Computed values

Within PBEsol, SnSi4C5 [P3m1] (-0.8% biaxial strain in the (0001) plane) (remark: without LO-TO splitting) is found to have a maximum zone-center phonon frequency (no LO-TO splitting) of 924 1/cm.

Y2Mg3Cd5 [Amm2] was studied in r2SCAN, where its DOS within ~0.2 eV of E_F equals 0.486 states/eV per atom.

Within AM05, FeIr2Sn3 [Cmmm] is found to have a V/N of 18.7 Å3/atom.

BaCaSn2O6 [P4/mmm] (on the lattice of BaPbSn2O6) was studied in PBE, where its mean nearest-neighbour distance equals 2.235 angstrom and its ⟨d_NN⟩ (Ca site, 12-fold coordination) equals 2.894 angstrom.